Q: What does DFT-LDA give for the (001) surface of Zr4Al (space group I4/m) (8.5 Å film)?
A: The electronic density of states near the Fermi level (within about 0.2 eV) is 1.304 states/eV per atom.

Task: estimate the SevenNet-0 (machine-learned potential) result for PdNiHf₁₀ (space group C2/m, #12) (remark: doubtful: it relaxed to a cell whose proportions differ from the given one's by over 8%).
Answer: Hill shear modulus 16.92 GPa, polycrystalline Young's modulus (Hill) 48.30 GPa, highest phonon frequency at q = 0 for the cell used in the calculation 170.0 1/cm, mixing energy relative to Hf₅Pd and Hf₅Ni in the Cmmm structure 0.372 meV atom⁻¹, polycrystalline Poisson's ratio ν (Hill average) 0.427 and vL (polycrystal) 3.200 km s⁻¹

Task: estimate the PET-MAD-S 1.6+D3(BJ) (machine-learned potential) result for gallium vanadate (space group P2/c, #13).
Answer: volume 9.6 Å^3/atom

Q: What does hybrid DFT (HSE06) give for the GaRh₂Mn (110) surface (space group Fm-3m, #225) (4.2 Å thick)?
A: The E_vac − EF is 4.59 eV.